hexagonal BaTlSb (barium thallium antimonide) (P6_3mc) by r2SCAN -> calculated band gap 1.00 eV
tetragonal SrAgGe3 (strontium silver germanide) (I4mm) by MS-B86bl -> calculated band gap 0.00 eV
rhombohedral SrZrPI (11-20) surface (R3m), 6.0 Å thick film by HSE06 -> calculated band gap 0.00 eV
CuGa2AsTe2, (100)-cut slab, approximately 10 Å thick, indexed in the ordered unit cell, with Sb on the outermost As sites by PBEsol -> calculated band gap 0.00 eV
Ge5Si (C2/m), (100) surface, 11.9 Å film, hydrogen-capped by LDA -> calculated band gap 0.74 eV
Ba3CaMg (Cmcm), (010) surface, 12.1 Å film by HISS -> calculated band gap 0.00 eV
AgZnGaSe3 (Cm), (010) surface, 10.0 Å film by N12-SX -> calculated band gap 2.30 eV
orthorhombic KHg2AlS4 (potassium mercury aluminum sulfide) (I222), (010) face, 11.2 Å thick film by HSE06 -> calculated band gap 3.00 eV
lithium azide (LiN3) (C2/m), (010) surface, 9.9 Å film by optB86b-vdW -> calculated band gap 4.01 eV
tetragonal HfMoWO9 (hafnium molybdenum tungsten oxide) (P4mm) by r2SCAN -> calculated band gap 0.00 eV
La3Pt2CuIn3 (P-62m), (10-10) surface, 13.3 Å film by r2SCAN+SOC -> calculated band gap 0.00 eV
normal spinel Mg2SnO4 (Fd-3m) by PBEsol+D3(BJ) -> calculated band gap 2.10 eV
monoclinic Cd2SnO4 (cadmium tin oxide) (C2/m) by HSE06 -> calculated band gap 1.95 eV
rhombohedral VCoSi (vanadium cobalt silicide) (R-3m) by HSE06 -> calculated band gap 0.56 eV
triclinic In5As3PSb (P1) by HSE06 -> calculated band gap 0.48 eV
rhombohedral PtNi2Si4 (platinum nickel silicide) (R-3m), (11-20) face, 7.3 Å thick film by LDA -> calculated band gap 0.00 eV